Calculated properties

At the rev-vdW-DF2 level, ZrF2 adsorbed on Si-terminated ZrSi2(021) (axes c < a < b) shows a net charge of the adsorbed species by Bader analysis of 0.45 e, an adsorption-induced work function change at a coverage of one adsorbate per 0.92 nm² of 0.16 eV and a highest harmonic wavenumber of the adsorbate of 625 cm^-1.
According to rev-vdW-DF2, CH₃CH₂OH(ads) on CO-precovered Ru(0001) with a CO areal density of 9.8 × 10^14 cm⁻² (1.02 nm² cell) has a net charge of the adsorbed species by Bader analysis of 0.14 e, a Δφ on adsorption of -0.73 eV and a highest harmonic wavenumber of the adsorbate of 3431 cm^-1.
At the r2SCAN+rVV10 level, aniline adsorbed on bare Ge(111), with adatoms and rest atoms (2×2) (coverage 0.60 per nm², intact) (remark: a bond of the surface opens) shows a net charge of the adsorbed species by Bader partitioning of 0.11 e and an adsorption-induced change in vacuum level, ΔE_vac of -0.53 eV.
At the rev-vdW-DF2 level, Mo((CH3)3CN)2(N(CH3)2)2 adsorbed on Si-terminated tetragonal MoSi2(112) precovered with 3.6 I per nm² (1.65 nm² cell) shows a net charge of the adsorbed species by Bader analysis of -0.41 e, a Δφ on adsorption of -1.34 eV and a highest harmonic wavenumber of the adsorbate of 3079 cm^-1.
At the rev-vdW-DF2 level, SiH₂I₂/Si-terminated Mo₃Si(110) with an Cl precoverage of 8.9 nm⁻² (1.35 nm² cell) (remark: it may split as it lands) shows a net charge of the adsorbed species by Bader analysis of 0.05 e, a Δφ on adsorption of -0.06 eV and a highest harmonic wavenumber of the adsorbate of 2201 cm^-1.
At the rev-vdW-DF2 level, OH adsorbed on Ir(111) precovered with 7.8 Cl per nm² (1.03 nm² cell) (remark: the layer rearranges into a higher form than its reference, and a lower one may exist; the search may have missed a lower arrangement of the layer) shows a net charge of the adsorbed species by Bader analysis of -0.33 e, a Δφ on adsorption of -0.04 eV and a highest harmonic wavenumber of the adsorbate of 3311 cm^-1.
At the r2SCAN+rVV10 level, adsorbed atomic N on an unpassivated amorphous HfO₂ surface (coverage 0.84 per nm²) (remark: one small patch, and a learned potential made the glass; a bond of the surface opens) shows a net charge of the adsorbed species by Bader partitioning of -0.58 e, an adsorption-induced change in vacuum level, ΔE_vac of -0.08 eV and a modulus of the adsorbate's Hirshfeld-projected spin magnetic moment of 0.57 μ_B.
At the rev-vdW-DF2 level, atomic I adsorbed on Co/Si-terminated CoSi(100) precovered with 2.6 acac per nm² (1.56 nm² cell, acac: acetylacetonate) (remark: the layer rearranges into a higher form than its reference, and a lower one may exist) shows a net charge of the adsorbed species by Bader analysis of -0.40 e, a Δφ on adsorption of 0.09 eV and a highest harmonic wavenumber of the adsorbate of 107 cm^-1.
According to rev-vdW-DF2, Si₃H₈ adsorbed on the Si-terminated NiSi₂(111) surface precovered with 15.6 Si atoms/nm² (1.15 nm² cell) has a net charge of the adsorbed species by Bader analysis of -0.06 e, a Δφ on adsorption of -0.11 eV and a highest harmonic wavenumber of the adsorbate of 2146 cm^-1.
According to rev-vdW-DF2, Ni(CH2CHCH2)Cp adsorbed on Ni/Si-terminated NiSi(111) precovered with 7.8 Ni per nm² (1.16 nm² cell) has a net charge of the adsorbed species by Bader analysis of -0.72 e, a Δφ on adsorption of -0.84 eV and a highest harmonic wavenumber of the adsorbate of 3111 cm^-1.
According to r2SCAN+rVV10, ZnEt2 adsorbed on GaN(10-10), with one F on each top Ga and one H on each top N (coverage 1.01 per nm², intact) has a net charge of the adsorbed species by Bader partitioning of 0.05 e and an adsorption-induced change in vacuum level, ΔE_vac of -0.14 eV.
At the rev-vdW-DF2 level, Al(CH3)3Cl adsorbed on Ni(111) (remark: a bond is so stretched that an adsorbate may be little more than its pieces) shows a net charge of the adsorbed species by Bader analysis of 0.04 e, an adsorption-induced work function change at a coverage of one adsorbate per 0.85 nm² of -0.68 eV and a highest harmonic wavenumber of the adsorbate of 3016 cm^-1.